DFT results

1. FeCrIrO6 (space group P-31c), absolute temperature 600 K: r2SCAN+U median mean free path of heat carriers 10 nm, median group speed of heat-conducting phonon modes 3.1 km s⁻¹, median lifetime of the phonons responsible for heat conduction 2.8 ps
2. EuCl3 (space group P2_1/m), absolute temperature 300 K: r2SCAN+rVV10 median mean free path of heat carriers 14 nm, median group speed of heat-conducting phonon modes 2.0 km s⁻¹, median lifetime of the phonons responsible for heat conduction 6.4 ps
3. BaMn2O4 (space group P2_1/m), absolute temperature 600 K: r2SCAN+U median mean free path of heat carriers 4.0 nm, median group speed of heat-conducting phonon modes 3.0 km s⁻¹, median lifetime of the phonons responsible for heat conduction 1.2 ps
4. scheelite-type SmVO4, absolute temperature 300 K: r²SCAN median mean free path of heat carriers 34 nm, median group speed of heat-conducting phonon modes 3.0 km s⁻¹, median lifetime of the phonons responsible for heat conduction 9.3 ps
5. LaPS4 (space group I4_1/acd), absolute temperature 600 K: r2SCAN+rVV10 median mean free path of heat carriers 38 nm, median group speed of heat-conducting phonon modes 2.2 km s⁻¹, median lifetime of the phonons responsible for heat conduction 16 ps
6. BaB4O7 (space group Pmn21), at 600 K: r²SCAN median mean free path of heat carriers 34 nm, median group speed of heat-conducting phonon modes 3.7 km s⁻¹, median lifetime of the phonons responsible for heat conduction 9.2 ps
7. CoFeS2 (space group Aem2), absolute temperature 300 K: r2SCAN+rVV10 median mean free path of heat carriers 51 nm, median group speed of heat-conducting phonon modes 2.3 km s⁻¹, median lifetime of the phonons responsible for heat conduction 20 ps
8. CaTiO3 (space group P2_1/c), absolute temperature 600 K: r²SCAN median mean free path of heat carriers 9.0 nm, median group speed of heat-conducting phonon modes 3.3 km s⁻¹, median lifetime of the phonons responsible for heat conduction 2.5 ps
9. MnV(PO4)2F2 (space group P-1), absolute temperature 300 K: r2SCAN+U median mean free path of heat carriers 20 nm, median group speed of heat-conducting phonon modes 3.3 km s⁻¹, median lifetime of the phonons responsible for heat conduction 5.8 ps
10. RbLuO2 (space group R-3m), absolute temperature 600 K: r²SCAN median mean free path of heat carriers 9.3 nm, median group speed of heat-conducting phonon modes 2.5 km s⁻¹, median lifetime of the phonons responsible for heat conduction 3.8 ps
11. Sr2SnS4 (space group Ama2), absolute temperature 300 K: r2SCAN+rVV10 median mean free path of heat carriers 8.0 nm, median group speed of heat-conducting phonon modes 1.9 km s⁻¹, median lifetime of the phonons responsible for heat conduction 4.0 ps
12. Mg3ZnSe4 (space group P-43m), at 300 K: r2SCAN+rVV10 median mean free path of heat carriers 130 nm, median group speed of heat-conducting phonon modes 2.4 km s⁻¹, median lifetime of the phonons responsible for heat conduction 47 ps